First-principles data

Q: What does PBEsol give for a Si-for-Sb substitution (Si_Sb) (site 2 of 3) in ordered GaAs0.4Sb0.6 in Cm (1 of 9 replaced)?
A: The lattice constant b is 4.186 Å and the change in volume per atom is -2.092 %.

Task: estimate the PBE result for a sheet of S2Si (remark: doubtful).
Answer: lattice constant b 8.123 Å